First-principles data

DFT-r2SCAN run on PrIr3Al2 (P6/mmm, hexagonal) finished: formation energy = -0.9 eV/atom